Computed values

InP, vacant P site; r²SCAN; transition level above valence band (+3/+1): -0.04 eV; transition level above valence band (+1/-1): 0.77 eV